Simulation summary

W at the fcc Cu Σ17(410)[001] symmetric tilt grain boundary, most stable site, one solute atom per 0.79 nm² by DFT (r2SCAN) → nearest Cu neighbor distance of the W solute 2.63 Å, Bader partial charge of the W impurity atom 0.64 e, magnetic moment of the W solute (Hirshfeld) 0.00 μ_B, Voronoi volume of the W solute 14.6 Å³